rev-vdW-DF2 gives the reaction Ti(N(CH3)2)2CpN* → Ti(N(CH3)2)CpN* + N(CH3)2* on N/Ti-terminated TiN(100) (remark: this method puts whole depositions too far uphill) an energy of reaction with all species adsorbed separately of -0.53 eV. rev-vdW-DF2//r2SCAN+rVV10 gives the reaction [C4H3N]H* + MoCl5 → [C4H3N]MoCl4* + HCl at a full inhibitor layer of pyrrole (bound by pyrrole → C4H4N* + ½ H2; 4.7 per nm²) on W(110) (clean surface) (1.48 nm² periodic slab model) (remark: not checked against measurements) an E(adsorbed products) − E(separated reactants) of -0.98 eV.